DFT results

r2SCAN gives ZnBeS₂ [I4̄2d, #122] (300 K) a lattice thermal conductivity (a) of 21 W/(m K), a lattice thermal conductivity (b) of 21 W/(m K) and a lattice thermal conductivity (c) of 21 W/(m K).
r2SCAN gives YBiCu₂O₂S₂ [P4mm, #99] a highest polar longitudinal frequency of 556 cm-1.
r2SCAN+rVV10 and r2SCAN predicts that AgMg2GaTe4 [I-42m] has a hole Frohlich coupling of 0.581, a hole polaron binding of 17 meV and a mean longitudinal polar phonon of 29 meV.
r2SCAN predicts that Ba₂PN₃ [P1̄, #2] has an energy of formation of -1.1 eV per atom.